Within transition-state theory on optB88-vdW//r2SCAN+rVV10 (no better than guessing on published processes), the initial uptake of bis(tert-butylimido)bis(dimethylamido)molybdenum after the inhibitor ethanol (100 Pa; a full layer wherever it stays) on bare TiN(100) vs. a-SiO2, σ(OH) = 4.1 nm⁻² (under 10 Pa of precursor) (remark: r2SCAN+rVV10 missed its lab check on sticking probabilities; first steps on ideal surfaces, not a film's selectivity; one patch of a glass that a learned potential made; the slab has a lower form; this approach missed its lab check on selectivity; uptake on SiO2 may be too high; uptake on TiN(100) may be too low) is found to have a log₁₀ of the uptake selectivity ratio, TiN(100) over SiO2, at 150 °C of -50.9, a log₁₀ of the uptake selectivity ratio, TiN(100) over SiO2, at 250 °C of -43.3 and a log₁₀ of the uptake selectivity ratio, TiN(100) over SiO2, at 350 °C of -38.1.